First-principles data

[r2SCAN] AlVO4 [I-4]: ρ_calc = 1.92 g/cc, formation energy ΔE_cp relative to the most competing phases = 39 meV/atom, E_coh per atom = 6.08 eV atom⁻¹
[r2SCAN+rVV10] Ti2CO2 [R-3m]: ρ_calc = 4.22 g/cc, formation energy ΔE_cp relative to the most competing phases = 160 meV/atom, E_coh per atom = 6.93 eV atom⁻¹
[PBE] Ti2OsCu3Al2 [Pn-3m]: ρ_calc = 7.88 g/cc, formation energy ΔE_cp relative to the most competing phases = 49 meV/atom, E_coh per atom = 4.90 eV atom⁻¹, electronic DOS g(E_F) = 0.42 per eV per atom
[r2SCAN+rVV10] ZrBe2C2 [P-3m1]: ρ_calc = 4.71 g/cc, formation energy ΔE_cp relative to the most competing phases = 70 meV/atom, E_coh per atom = 6.36 eV atom⁻¹, electronic DOS g(E_F) = 0.06 per eV per atom
[r2SCAN] KNbF6 [Fm-3m]: ρ_calc = 2.17 g/cc, formation energy ΔE_cp relative to the most competing phases = 13 meV/atom, E_coh per atom = 4.96 eV atom⁻¹
[PBE] Fe2CoB [Pnma]: ρ_calc = 7.79 g/cc, formation energy ΔE_cp relative to the most competing phases = 51 meV/atom, E_coh per atom = 5.47 eV atom⁻¹, electronic DOS g(E_F) = 0.93 per eV per atom
[r2SCAN] Rb2KYF6 [R-3]: ρ_calc = 3.46 g/cc, formation energy ΔE_cp relative to the most competing phases = 10 meV/atom, E_coh per atom = 4.73 eV atom⁻¹
[PBEsol] Li7N2F [Cm]: ρ_calc = 1.74 g/cc